Computed values

Formula  Symmetry  System  Theory  Remark  Result  experiment
O3-NaTiO2  R-3m  -  MACE-MPA-0 (machine-learned potential)  -  lowest zone-centre optic mode frequency (negative when imaginary) 172.7 cm-1  -
NaBaTiBiO6  F-43m  -  MACE-MPA-0 (machine-learned potential)  -  G_VRH 74.21 GPa; Hill Young's modulus EH 186.3 GPa; elastic tensor component C11 247.8 GPa; elastic tensor component C12 66.15 GPa; elastic tensor component C44 64.82 GPa  -
magnesium cadmium zinc oxide MgCd3Zn3O7  Cm  -1.6% [001] uniaxial strain  revPBE+D3  doubtful  orientationally averaged effective hole mass (harmonic average) 0.384 m_0  -
zirconium tungsten silicide ZrWSi4  F222  -  PET-OMat-S (machine-learned potential)  -  ΔEf -0.38 eV atom⁻¹  -
stishovite (silica)  P4_2/mnm  -  AM05  -  electron effective mass m* 0.47 m_0  SiO2 (amorphous): electron mass 0.5 m_e (film, tunnelling effective mass, thermally grown thin oxide, Fowler-Nordheim tunnelling)
magnesium tin oxide MgSn5O6  P4mm  under biaxial strain of +0.8% in the (001) plane  r2SCAN+D3(BJ)  -  unit cell dimension a 3.850 Å; c lattice constant 14.13 Å; density ρ 5.659 g/cm^3; mean distance to the closest neighbouring atom 2.163 Å; shortest Sn–X distance (X in the first shell) 2.207 Å; maximum distance from Sn to its first-shell neighbors 2.254 Å  -
cesium lithium gallium chloride Cs2LiGaCl6  P4/mmm  -  DFT-PBEsol  -  density ρ 3.560 g/cm^3; mean distance to the closest neighbouring atom 2.603 Å; unit cell dimension a 4.996 Å; c lattice constant 10.38 Å; average distance from the Cl site to its first coordination shell 2.446 Å  -
Sn3GeSi2N8  Pm  -0.75% biaxial strain in the (001) plane  DFT-PBE  -  strain energy per atom 1.228 meV/atom; average in-plane normal stress (+ tensile, − compressive) -1.742 GPa  -